crystal; symmetry; case; theory; result
AlGaMg3O6; R3m, rhombohedral; uniaxial strain ε = +1% along [0001]; DFT (PBE); mean electron mass 0.33 m_e
W2Si3C5; I-4m2, tetragonal; (001) plane strained biaxially by -2%; DFT (PBEsol); volume 11.1 Å³/atom
Mg2H2O3; -; sheet, +1.5% biaxial strain in its plane; DFT (PBEsol); electron affinity 1.04 eV
ordered Si0.5Ge0.5; P63/mmc, hexagonal; -; DFT (PBE); "density of states within about 0.2 eV of the Fermi level 0.371 states/eV per atom; shear modulus (Hill average) 26.58 GPa; Young's modulus (Hill average) 71.05 GPa; energy relative to the P63mc structure 303.7 meV/atom"